Computed values

Sn4Si9C in Cm / PET-OMat-S (machine-learned potential) / formation energy per atom: 0.25 eV per atom
WMo in Cmme / optB88-vdW (remark: doubtful: it includes the strain energy of another functional's geometry) / formation energy per atom: 0.00 eV per atom
orthorhombic SrCo2GeN in Cmcm / r2SCAN+rVV10 / formation energy per atom: -0.42 eV per atom
orthorhombic Au8Ag3In2 in Cmmm / SevenNet-0 (machine-learned potential) / formation energy per atom: -0.08 eV per atom